DFT results

HSEsol predicts that In2Ga3Sb2As3 [Imm2] has a cell volume per atom of 26.7 Å^3/atom.
r2SCAN meta-GGA gives Y2In2GaN5 [R-3m] a lowest zone-center optical phonon frequency (negative if imaginary) of 54.36 cm^-1, an average high-frequency dielectric constant of 8.297 and a directionally averaged long-wavelength refractive index of 2.881.
PET-MAD-S 1.6 (machine-learned potential) gives Al7P6As [R3m] (remark: without LO-TO splitting) a highest Γ-point phonon frequency of 481 cm^-1.
DFT-LDA gives the Y-Ag-Ga compound YAgGa [P63/mmc] a cell volume per atom of 19.7 Å^3/atom.
WC gives LiTaOsSi [F-43m] a formation energy of -0.46 eV/atom.
r2SCAN meta-GGA gives zirconium nickel silicide (ZrNiSi2) [P4/nmm] a cell volume per atom of 15.2 Å^3/atom.
BEEF-vdW predicts that MgAg2SnSSe3 [Cm] has a calculated VBM–CBM gap of 0.17 eV.
DFT (PBEsol) gives V6PtNi [Pm-3] a lowest zone-center optical phonon frequency (negative if imaginary) of 121.8 cm^-1.